{"compound": "Sc2SeTe2", "space_group": "R-3m", "method": "rVV10", "ρ_calc [g/cm3]": 5.022, "average nearest-neighbor distance [Å]": 2.856, "cell length a [Å]": 4.033, "unit-cell parameter c [Å]": 29.86, "Sc-site bond length averaged over the 6 nearest neighbours [Å]": 2.870}
{"compound": "Rb2NaAsCl6", "space_group": "Fm-3m", "method": "HSE06", "ρ_calc [g/cm3]": 2.799, "average nearest-neighbor distance [Å]": 2.752, "cell length a [Å]": 10.46, "As-site bond length averaged over the 6 nearest neighbours [Å]": 2.482}
{"compound": "ordered As0.5P1.5Bi", "space_group": "Cm, no. 8", "method": "r2SCAN+D3(BJ)", "ρ_calc [g/cm3]": 6.285, "average nearest-neighbor distance [Å]": 2.467, "cell length a [Å]": 11.63, "lattice parameter b [Å]": 3.754, "unit-cell parameter c [Å]": 8.272, "β angle of the conventional unit cell [deg]": 121.0}
{"compound": "NiCu2Ta4", "space_group": "Cmmm, no. 65", "method": "r2SCAN", "ρ_calc [g/cm3]": 14.44, "average nearest-neighbor distance [Å]": 2.550, "cell length a [Å]": 4.921, "lattice parameter b [Å]": 8.462, "unit-cell parameter c [Å]": 5.023, "avg. distance from Cu to its 4 NNs [Å]": 2.454}
{"compound": "Te4Sb3AsSe2", "space_group": "Cm", "method": "r2SCAN+D3(BJ)", "ρ_calc [g/cm3]": 6.169, "average nearest-neighbor distance [Å]": 2.890, "cell length a [Å]": 20.25, "lattice parameter b [Å]": 4.135, "unit-cell parameter c [Å]": 7.177, "β angle of the conventional unit cell [deg]": 96.79}
{"compound": "Mg2Si2As3P", "space_group": "C2", "method": "r2SCAN", "ρ_calc [g/cm3]": 3.299, "average nearest-neighbor distance [Å]": 2.368, "cell length a [Å]": 12.02, "lattice parameter b [Å]": 5.881, "unit-cell parameter c [Å]": 5.842, "β angle of the conventional unit cell [deg]": 118.5}
{"compound": "GaZrSc2", "space_group": "Pmm2, no. 25", "method": "r2SCAN", "ρ_calc [g/cm3]": 4.901, "average nearest-neighbor distance [Å]": 2.972, "cell length a [Å]": 3.348, "lattice parameter b [Å]": 4.147, "unit-cell parameter c [Å]": 6.121, "Ga-site bond length averaged over the 12 nearest neighbours [Å]": 3.099}
{"compound": "Y2Br4ICl", "space_group": "Cm", "method": "HSE06+D3", "ρ_calc [g/cm3]": 3.681, "average nearest-neighbor distance [Å]": 2.765, "cell length a [Å]": 7.179, "lattice parameter b [Å]": 12.43, "unit-cell parameter c [Å]": 7.127, "β angle of the conventional unit cell [deg]": 110.7}
{"compound": "CdAgAsO4", "space_group": "I-4, no. 82", "method": "HSE06", "ρ_calc [g/cm3]": 4.954, "average nearest-neighbor distance [Å]": 1.862, "cell length a [Å]": 4.995, "Cd-site bond length averaged over the 4 nearest neighbours [Å]": 2.180}
{"compound": "Cd3BeSe2Te2", "space_group": "Cmm2, no. 35", "method": "r2SCAN", "ρ_calc [g/cm3]": 5.527, "average nearest-neighbor distance [Å]": 2.489, "cell length a [Å]": 8.588, "lattice parameter b [Å]": 8.731, "unit-cell parameter c [Å]": 6.086, "Be-site bond length averaged over the 4 nearest neighbours [Å]": 2.388}
{"compound": "ZrPtCuSn", "space_group": "F-43m", "method": "r2SCAN", "ρ_calc [g/cm3]": 11.16, "average nearest-neighbor distance [Å]": 2.829, "cell length a [Å]": 6.534, "Pt-site bond length averaged over the 8 nearest neighbours [Å]": 2.829}
{"compound": "AlZnAsO", "space_group": "Pca21, no. 29", "method": "r2SCAN", "ρ_calc [g/cm3]": 4.632, "average nearest-neighbor distance [Å]": 2.024, "cell length a [Å]": 6.187, "lattice parameter b [Å]": 7.118, "unit-cell parameter c [Å]": 5.968, "As-site bond length averaged over the 4 nearest neighbours [Å]": 2.412}
{"compound": "CdY2La", "space_group": "Pmm2, no. 25", "method": "PBEsol", "ρ_calc [g/cm3]": 6.182, "average nearest-neighbor distance [Å]": 3.261, "cell length a [Å]": 3.578, "lattice parameter b [Å]": 4.697, "unit-cell parameter c [Å]": 6.859, "Cd-site bond length averaged over the 12 nearest neighbours [Å]": 3.412}
{"compound": "SrMnAs", "space_group": "P4/nmm", "method": "rVV10", "remark": "not the ground state", "ρ_calc [g/cm3]": 5.019, "average nearest-neighbor distance [Å]": 2.682, "cell length a [Å]": 3.926, "unit-cell parameter c [Å]": 9.336, "Sr-site bond length averaged over the 12 nearest neighbours [Å]": 3.523}
{"compound": "GaPd2Sc3", "space_group": "P4/mmm, no. 123", "method": "r2SCAN", "ρ_calc [g/cm3]": 6.367, "average nearest-neighbor distance [Å]": 2.853, "cell length a [Å]": 3.354, "unit-cell parameter c [Å]": 9.680, "Ga-site bond length averaged over the 14 nearest neighbours [Å]": 3.070}
{"compound": "YAuP2", "space_group": "I-4m2", "method": "r2SCAN", "ρ_calc [g/cm3]": 7.248, "average nearest-neighbor distance [Å]": 2.460, "cell length a [Å]": 3.981, "unit-cell parameter c [Å]": 10.06, "Au-site bond length averaged over the 4 nearest neighbours [Å]": 2.445}
{"compound": "Re3TaS4Se4", "space_group": "P3m1, no. 156", "method": "rVV10", "ρ_calc [g/cm3]": 8.026, "average nearest-neighbor distance [Å]": 2.506, "cell length a [Å]": 3.393, "unit-cell parameter c [Å]": 24.57, "Re-site bond length averaged over the 6 nearest neighbours [Å]": 2.473}
{"compound": "AgSbSe3", "space_group": "Cmcm, no. 63", "method": "r2SCAN", "ρ_calc [g/cm3]": 6.144, "average nearest-neighbor distance [Å]": 2.577, "cell length a [Å]": 4.033, "lattice parameter b [Å]": 14.28, "unit-cell parameter c [Å]": 8.758, "Sb-site bond length averaged over the 8 nearest neighbours [Å]": 3.117}
{"compound": "SnV3C2", "space_group": "P63/mmc, no. 194", "method": "r2SCAN", "ρ_calc [g/cm3]": 6.916, "average nearest-neighbor distance [Å]": 2.169, "cell length a [Å]": 3.020, "unit-cell parameter c [Å]": 17.96, "Sn-site bond length averaged over the 12 nearest neighbours [Å]": 2.947}
{"compound": "AuAg3TeSe", "space_group": "Cm, no. 8", "method": "r2SCAN+D3(BJ)", "ρ_calc [g/cm3]": 8.077, "average nearest-neighbor distance [Å]": 2.558, "cell length a [Å]": 8.016, "lattice parameter b [Å]": 8.295, "unit-cell parameter c [Å]": 4.513, "β angle of the conventional unit cell [deg]": 94.91}
{"compound": "InAgSb", "space_group": "Ima2, no. 46", "method": "PBEsol", "ρ_calc [g/cm3]": 8.373, "average nearest-neighbor distance [Å]": 2.941, "avg. distance from In to its 15 NNs [Å]": 3.390}
{"compound": "yttrium oxide", "space_group": "R-3c, no. 167", "method": "r2SCAN", "ρ_calc [g/cm3]": 5.148, "average nearest-neighbor distance [Å]": 2.236, "cell length a [Å]": 5.784, "unit-cell parameter c [Å]": 15.08, "avg. distance from Y to its 6 NNs [Å]": 2.294, "experiment": "Y2O3 (cubic, Mn2O3 type, Ia-3): density = 5.01 g/cm³ (X-ray cell dimensions)"}
{"compound": "Au2RhTa", "space_group": "P4/mmm, no. 123", "method": "r2SCAN", "ρ_calc [g/cm3]": 17.20, "average nearest-neighbor distance [Å]": 2.841, "cell length a [Å]": 4.054, "unit-cell parameter c [Å]": 3.982, "Au-site bond length averaged over the 12 nearest neighbours [Å]": 2.850}
{"compound": "Ru2Ta2CN", "space_group": "Pm, no. 6", "method": "r2SCAN", "ρ_calc [g/cm3]": 12.99, "average nearest-neighbor distance [Å]": 2.047, "cell length a [Å]": 4.863, "lattice parameter b [Å]": 3.086, "unit-cell parameter c [Å]": 5.421, "β angle of the conventional unit cell [deg]": 112.0}